compound	symmetry	case	method	remark	result
β-Si₃N₄(10-10) with 4.5 × 10¹⁴ NH₂/cm² and 4.5 × 10¹⁴ NH/cm²	-	etch step (*N)3SiF + HCl(g) → (*N)2SiClF + *NH (HCl breaking the Si-N back bond), lateral cell size: 1.32 nm²	transition-state theory on r2SCAN+rVV10	this method missed its lab check on barriers; a higher saddle may lie on the way; a proton is already shared or passed in the adsorbed state	log base 10 of the per-second reaction rate constant of the adsorbed species at 25 °C -23.7; log base 10 of the per-second reaction rate constant of the adsorbed species at 250 °C -8.1; log base 10 of the per-second reaction rate constant of the adsorbed species at 600 °C 0.2
a free-standing (100) film of 8 cation layers cut from tetragonal (P42/nmc) ZrO2	-	indexed on a 3.6 × 3.6 × 5.2 Å cell, with 1 NH3 taken up on each face per 37 Å² cell	LDA on r2SCAN+rVV10 geometries	not checked against measurements; it may have no barrier to the lower form; rough, as the bare film leaves this phase; only metastable	adsorption energy per NH₃ relative to the bare film (negative if favorable) -1.045 eV
aluminium nitride (AlN)	P6₃mc, #186	aluminum recoil atom, one trajectory in a 192-atom wurtzite supercell at 0 K, primary knock-on atom bound to 4 N and given 106 eV of kinetic energy, impulse approx. 3° from [0001] and 3° from aiming at a bonded neighbour, launch line offset 0.1 Å from the N atom 1.9 Å ahead	HSE06 on r2SCAN geometries	not checked against measurements	excess potential energy ΔE_pot over the pristine lattice at the trajectory's highest-energy snapshot 74.22 eV
reaction TaCp2N* → TaCp2* + N* on N-terminated ε-TaN(10-11)	-	-	rev-vdW-DF2	this method puts whole depositions too far uphill; an adsorbate's ring lies on the surface, and has nearly left its metal	energy change of the surface reaction, each species adsorbed on its own 0.05 eV
diamond cubic elemental silicon	-	Au–Se complex (Au_{Si}–Se_{Si}), charge +2, spin 1/2, about Cs symmetry, nucleus: Si with 4 Si at 2.35 to 2.36 Å, 3.76 Å from the atom with the most spin, mean of 2 alike	DD-PBE0 on HSE06 geometries	the isotropic part lacks core polarization	²⁹Si Fermi contact term -15.0 MHz; b(²⁹Si) (A∥ = a + 2b) -4.62 MHz
OH-terminated α-cristobalite SiO₂(101), 4.9 single SiOH/nm²	-	reaction O-Mn(EtCp)* + NH3 → O-Mn(NH2)* + EtCpH (co-reactant's ligand exchange; following O-H* + Mn(EtCp)2 → O-Mn(EtCp)* + EtCpH; the grafted Mn is bonded to one O and one OH of the surface), 1.63 nm² simulation cell	r2SCAN+rVV10	not checked against measurements; other bonds change too	reaction energy from separated reactants to separated products -0.13 eV; reaction energy to the adsorbed product state, referenced to the separated reactants, before desorption -1.07 eV; E_des (product) 0.95 eV
bilayer of GaSe-type GaInS2 (S-Ga-In-S from the bottom) on GaSe sliding from AbbA BaaB to AbbA CbbC stacking	-	sites labeled bottom to top, uppercase for anions and lowercase for cations, strained to the same lattice parameter	rev-vdW-DF2	not checked against measurements	a-axis lattice constant 3.759 Å; change in the electrostatic potential jump, upper minus lower vacuum 3.8 mV; switchable 2D polarisation (half the magnitude of the change in vertical dipole per unit area) 0.017 pC/m
MoO2Cl2 adsorbed on bare InAs(110)	-	coverage 0.64 per nm², intact	r2SCAN+rVV10	-	net Bader charge of the adsorbate -0.55 e; adsorption-induced vacuum level shift 0.36 eV